DFT results

Formula; Case; Method; Remark; Energy of the uncleaved crystal above the bulk monoclinic phase (space group P21/c) [meV per cation]
freestanding (001)-oriented tetragonal HfO2 (P42/nmc) thin film with a thickness of 6 cation layers; planes indexed using lattice constants 3.6, 3.6, 5.2 Å, surface oxygen replaced by NH, 1 on each face of the 25 Å² cell; r2SCAN+rVV10; not checked against measurements; 127.8
freestanding (112)-oriented tetragonal ZrO2 (P42/nmc) thin film with a thickness of 8 cation layers; H2O adsorbed on both surfaces at 2 per 37 Å² each, indexed to lattice parameters 3.6, 3.6 and 5.2 Å; LDA on r2SCAN+rVV10 geometries; not checked against measurements; 54.7
isolated slab with 5 metal-atom layers built from bulk ferroelectric Pca21 Hf0.5Zr0.5O2 in the (111) orientation; c-axis polarization, plane-by-plane Hf/Zr alternation, top and bottom each with 1 × (2 Cl in place of one O) per 45 Å² cell; LDA on r2SCAN+rVV10 geometries; not checked against measurements; 43.3